* SrIr$_2$Si$_2$ [I4/mmm], -1.5% uniaxial strain along [100]: r2SCAN+rVV10 D(E) averaged from about 0.2 eV below to about 0.2 eV above E$_F$ 0.248 states/eV per atom
* Zr$_3$Co$_8$In [P3m1], spins ferromagnetic: HSE06 magnetization M 1.0 Bohr magnetons per atom
* VRh8 [I4/mmm]: GFN1-xTB (tight binding) lowest zone-centre optic mode frequency (negative when imaginary) 91.28 cm^-1
* CoPt$_3$Al$_{12}$ [P4/mmm]: r2SCAN a-axis lattice constant 3.860 Å, c-axis length 15.44 Å, crystallographic density D$_x$ 6.984 g/cm3, average nearest-neighbor distance 2.697 Å, shortest Pt–neighbor distance in the first coordination shell 2.725 Å, distance from platinum to the furthest atom in its first coordination sphere 2.797 Å
* ZrCrSe$_4$ [P2/m]: rev-vdW-DF2 D(E) averaged from about 0.2 eV below to about 0.2 eV above E$_F$ 0.419 states/eV per atom, spin polarization P close to the Fermi level 60.95 %, largest single-site spin moment (m$_{max}$) 2.518 μ_B
* AgBi [Cmcm]: PBEsol V/N 24 Å^3/atom
* Zr$_4$MoN$_4$ [I4/m]: revTPSS D(E) averaged from about 0.2 eV below to about 0.2 eV above E$_F$ 0.233 states/eV per atom
* Rb$_2$CdTiO$_4$ [I$\bar{4}$]: RPA@r2SCAN enthalpy of formation -2.2 eV/atom
* ilmenite-type cadmium metastannate, +1.2% uniaxial strain along [1-100]: HSE06 strain averaged over the two transverse directions -0.424 %
* Fe$_3$MnNi$_8$ [C2/m]: PBEsol enthalpy of formation 0.0 eV/atom
* ScCo$_2$TaO$_6$ [R3]: HSE06 (remark: doubtful: the cells may be in different spin or electronic states, so their differences needn't come from the stated change) hole effective mass (harmonic mean over directions) 5.548 m_0, largest single-site spin moment (m$_{max}$) 2.033 μ_B
* Mg$_2$Hg$_2$S$_3$Se [Cmm2], on the lattice of Mg2Cd2S3Se: PBEsol average nearest-neighbor distance 2.478 Å, average Hg-site bond length (4 nearest neighbors) 2.564 Å